First-principles data

At the optB88-vdW//rev-vdW-DF2 level, the reaction Rh(C2H4)2(Cp)* → Rh(C2H4)2* + (Cp)* on Si-terminated MnP-type RhSi(011) (axes b < a < c) (remark: the same calculation in rev-vdW-DF2 missed its lab check; DFT didn't follow the whole path; the saddle is mainly another motion than the bond's breaking) shows a forward activation barrier from the adsorbed reactant of 0.54 eV and an energy of the activated complex relative to the reactant in the gas phase of -0.54 eV.

At the RPBE at r²SCAN's lattice level, the point defect Mg_Si in c-silicon (charge -2, Td symmetry, atom: the defect's Mg, with 4 Si as neighbours) shows a highest local vibrational mode (LVM) frequency with only this atom allowed to move (64-site supercell, single-k-point sampling) of 323 cm^-1.

At the r²SCAN+rVV10 level, a free-standing (001) film of 2 cation layers cut from monoclinic (P21/c) Hf0.5Zr0.5O2 (Hf and Zr in alternate planes, with 2 H2O taken up on each face per 27 Å² cell) (remark: not checked against measurements; sensitive to the arrangement of H) shows an average cation–OH bond length for OH coordinated to 2 cations on the lower-vacuum-level face of 2.22 Å, a mean net charge per OH from Bader analysis (bound to 2 cations, lower-vacuum-level face) of -0.70 e, an average cation–H2O bond length for H2O coordinated to 1 cation on the lower-vacuum-level face of 2.33 Å and an average partial charge (Bader) on H2O attached to 1 cation on the face where the vacuum level is lower of 0.02 e.

According to PBEsol ΔSCF on r²SCAN geometries, a Zr atom (bonded to 6 O at 2.04 to 2.34 Å and 1 F at 2.24 Å; bonded to the added F; 2.9 Å into the orthorhombic Hf0.5Zr0.5O2 from the electrode's outer plane that the polarization points away from) at F on O's site (1.3 Å outside the electrode's outer plane that the polarization points away from) in a stack of TiN(111)/Hf0.5Zr0.5O2 (orthorhombic)/TiN(111) + 5.6 O/nm² (remark: atoms' shifts narrowly missed their lab check; one small model of the interface; the oxide has a head-to-head domain wall; a final state screened by an electron from the metal, up to 1 eV under the poorly screened one; the oxide's binding energies are probably too high) has a Zr 3d BE shift vs. ZrF4(g) (solid from E_F, gas from E_vac) of -8.75 eV.

According to detailed balance with unit sticking on rev-vdW-DF2, CH3CH2CH3 adsorbed on Si-terminated PtSi(011) (axes b < a < c) (remark: this method missed its lab check on binding energies) has a common logarithm of the desorption rate coefficient k_des in s⁻¹ at 200 °C of 12.1, a common logarithm of the desorption rate coefficient k_des in s⁻¹ at 300 °C of 12.5 and a common logarithm of the desorption rate coefficient k_des in s⁻¹ at 400 °C of 12.7.

At the transition-state theory on rev-vdW-DF2//r²SCAN+rVV10 level, the reaction Mo(CO)6 → Mo(CO)5* + CO at a full inhibitor layer of ethanol (bound by EtOH + OH* → C2H5O* + H2O; 5.4 per nm²) on non-crystalline Al2O3 with 7.2 surface OH groups per square nanometer (1.11 nm² supercell, gas pressure 10 Pa) (remark: not checked against measurements; a higher saddle may lie on the way; a surface atom is drawn up, over an unknown barrier; an unconfirmed saddle; one patch of a glass that a learned potential made; the slab has a lower form; with estimated vibrations) shows a base-10 logarithm of the per-site net rate in s⁻¹ at 150 °C, assuming no competing reactions of -30.8, a base-10 logarithm of the per-site net rate in s⁻¹ at 250 °C, assuming no competing reactions of -25.0 and a base-10 logarithm of the per-site net rate in s⁻¹ at 350 °C, assuming no competing reactions of -21.0.

According to r2SCAN, Ta at the Σ7 (21-30) symmetric tilt boundary about [0001] in hcp Ru (solute concentration per unit boundary area: 1.64 nm⁻²) (remark: this method missed its lab check) has an energy change on moving the solute from its most stable bulk Ru site to the most stable segregation site (negative if bound) of -1.02 eV.

According to harmonic transition-state theory on rev-vdW-DF2, CH3CH(CH3)NH2(a) → CH3CH(CH3)NH(a) + H(a) on the Si-terminated (111) face of CoSi2 (remark: this method missed its lab check on barriers) has a log10 of the forward rate constant in s⁻¹ at 200 °C of 5.4, a log10 of the forward rate constant in s⁻¹ at 300 °C of 6.7, a log10 of the forward rate constant in s⁻¹ at 400 °C of 7.7, a log10 of the backward rate constant in site⁻¹ s⁻¹ at 300 °C and unit coverages of 3.7 and a log10 of the reactive sticking probability at 300 °C of -0.3.